Within r2SCAN+rVV10, the band of the O-H stretch of hydrogen-bonded OH bonded to Si (one mode per cell) at the reacting site before the step Ga-O-H* + HfCl4 → Ga-O-HfCl3* + HCl (earlier: GaMe3 binds at O-H and loses Me as CH4, then H2O replaces the grafted group's Me with OH, releasing CH4 (twice)) on hydroxylated (101) face of α-cristobalite SiO<sub>2</sub> with 4.9 OH nm⁻² present as single silanols (cell area 1.6 nm²) (remark: such values missed their lab check in r2SCAN+rVV10) is found to have a wave number (harmonic) of 3551 cm^-1 and a harmonic wavenumber ν̃ of the deuterated analogue (D instead of H) of 2591 cm^-1.